DFT results

gaseous GeMeI2⁺, cation of: diiodo(methyl)germanium / ωB97M-V//ωB97X-D3(BJ) / 2S+1 (ground state): 1
gaseous WBr5⁻, anion of: tungsten pentabromide / ωB97M-V//ωB97X-D3(BJ) / 2S+1 (ground state): 3
gaseous [Cu(iPr-amd)]2, iPr-amd: N,N'-diisopropylacetamidinato / ωB97M-V//PBE0-D3(BJ) / ground-state 2S+1: 1
gaseous RuI(CO)2⁻, anion of: dicarbonyliodoruthenium / ωB97M-V//ωB97X-D3(BJ) / 2S+1 (ground state): 1
gaseous Mo(NtBu)⁻, anion of: (tert-butylimido)molybdenum / ωB97M-V//ωB97X-D3(BJ) / 2S+1 (ground state): 4
gaseous MoF2Cl3⁺, cation of: trichlorodifluoromolybdenum / ωB97M-V//ωB97X-D3(BJ) / 2S+1 (ground state): 1
gaseous IrCp(CO)(NH3) / ωB97M-V//PBE0-D3(BJ) / ground-state 2S+1: 1
gaseous Rh(OH)2, name: dihydroxorhodium / ωB97M-V//ωB97X-D3(BJ) / 2S+1 (ground state): 4